Simulation summary

Task: estimate the PBE result for OsPSb [Pmn21].
Answer: energy of formation -0.22 eV/atom

Q: What does LDA give for In2Pt [I4/mcm]?
A: The energy of formation is -0.43 eV/atom.

Q: What does LDA give for Sn4GeSi7 [Cm]?
A: The energy of formation is 0.16 eV/atom.

Q: What does PET-OMAD-S (machine-learned potential) give for ordered PbTe0.5Se0.5 [Pmc21] (remark: doubtful: it includes the strain energy of another functional's geometry)?
A: The energy of formation is -0.42 eV/atom.

Q: What does LDA give for Sn5Ge7 [C2] (remark: doubtful: it includes the strain energy of another functional's geometry)?
A: The energy of formation is 0.12 eV/atom.

Task: estimate the PET-MAD-S 1.6 (machine-learned potential) result for HgPtSe2 [C2/m] (remark: doubtful: it relaxed to a cell whose proportions differ from the given one's by over 8%).
Answer: energy of formation -0.31 eV/atom

Task: estimate the r²SCAN result for Li2AgAl [Fm-3m].
Answer: energy of formation -0.12 eV/atom

Task: estimate the PBE result for SnRuBa2O6 [P4/mmm] (remark: doubtful: it includes the strain energy of another functional's geometry).
Answer: energy of formation -1.92 eV/atom